AuLaSrGe (110) (#216), 7.9 Å thin film by PBEsol -> density of states within about 0.2 eV of the Fermi level 0.251 states/eV per atom
GaSr<sub>2</sub>SbP (100) (#11), 7.0 Å thin film by PBEsol -> density of states within about 0.2 eV of the Fermi level 0.299 states/eV per atom
PtTiSi<sub>2</sub> (100) (#31), 4.0 Å thin film by WC -> density of states within about 0.2 eV of the Fermi level 0.567 states/eV per atom
TiPd8 (I4/mmm) by HSE06 -> density of states within about 0.2 eV of the Fermi level 0.568 states/eV per atom
Ag<sub>4</sub>Mg<sub>2</sub>Sr (100) (#139), 3.6 Å thin film by PBEsol (remark: doubtful) -> density of states within about 0.2 eV of the Fermi level 0.516 states/eV per atom
InSrBa (110) (#216), 14.4 Å thin film by HSE03 -> density of states within about 0.2 eV of the Fermi level 1.417 states/eV per atom
RhGe<sub>4</sub> (10-10) (#152), 3.6 Å thin film by HSE06 -> density of states within about 0.2 eV of the Fermi level 0.322 states/eV per atom
Au<sub>2</sub>InSb (11-20) (#187), 6.5 Å thin film by PBEsol (remark: doubtful) -> density of states within about 0.2 eV of the Fermi level 0.521 states/eV per atom